Simulation summary

compound  system  theory  remark  result
TiN(111), with a full layer of O in the places of the next N, and H on one O in three, carrying the product of Ru(chd)(CO)3 → Ru(chd)(CO)2* + CO  reaction Ru(chd)(CO)2* + H2 → RuH(CO)2(chd·H)* (and then RuC8H10O2 leaves to the gas), 0.93 nm² supercell  optB88-vdW//r²SCAN+rVV10  not checked against measurements; a higher saddle may lie on the way; an unconfirmed saddle  activation barrier (from the adsorbed state) 0.54 eV; transition-state energy (relative to the separated reactants) 0.39 eV
bare Ru(0001)  reaction Ru(tmm)(CO)3 → Ru(tmm)(CO)2* + CO* (Ru(tmm)(CO)3 = tricarbonyl(trimethylenemethane)ruthenium) at a full inhibitor layer of diethyl disulfide (bound by Et2S2 → 2 C2H5S*; 2.5 per nm²), less one molecule per cell,, 1.57 nm² cell, gas at 10 Pa  transition-state theory on r²SCAN+rVV10  not checked against measurements; from a constrained structure, not a true saddle; the inhibitors move aside, over an unknown barrier; with estimated vibrations  log10 of the reverse rate constant in s⁻¹ (250 °C) 10.1; log10 of the reaction probability per collision (250 °C) 0.0
amorphous HfO2 with 6.7 F per nm²  reaction Hf(NMe2)4 → Hf(NMe2)3* + NMe2* (Hf(NMe2)4 = tetrakis(dimethylamido)hafnium), 1.19 nm² cell  HSE06-D3(BJ)//r²SCAN+rVV10  not checked against measurements; one patch of a glass that a learned potential made; the slab has a lower form  reaction energy (from the separated reactants to the adsorbed products) -3.12 eV
clean (110) surface of tungsten  reaction AlMe2(OiPr) → AlC4H10O* + CH3* (AlMe2(OiPr) = isopropoxodimethylaluminium) at a full inhibitor layer of butanethiol (bound by BuSH → C4H9S* + ½ H2; 6.1 per nm²), 1.48 nm² supercell, gas pressure 10 Pa  transition-state theory on optB88-vdW//r²SCAN+rVV10  not checked against measurements; from a constrained structure, not a true saddle; the inhibitors move aside, over an unknown barrier; the top may be a constrained point on the way into the layer; with estimated vibrations  Arrhenius activation energy of the reaction from the adsorbed state (250 °C) 3.82 eV; log10 of the rate constant of the reaction from the adsorbed state in s⁻¹ (250 °C) -26.0; log10 of the reaction probability per collision (250 °C) -39.8
amorphous SiO2 with 4.1 OH per 100 Å² of surface  reaction O-[C4H12NSi]* + Mo(NMe2)4 → O-Mo(NMe2)3* + [C4H12NSi]NMe2 (Mo(NMe2)4 = tetrakis(dimethylamido)molybdenum) at a full inhibitor layer of bis(dimethylamino)dimethylsilane (bound by SiMe2(NMe2)2 + H* → SiC4H12N* + C2H7N; 2.1 per nm²), less one molecule per cell,, 1.45 nm² supercell  rev-vdW-DF2//r²SCAN+rVV10  not checked against measurements; one patch of a glass that a learned potential made; the reference layer relaxed to a lower form; the slab has a lower form  reaction energy (from the separated reactants to the adsorbed products) 0.31 eV; reaction energy (from the separated reactants to the separated products) 0.86 eV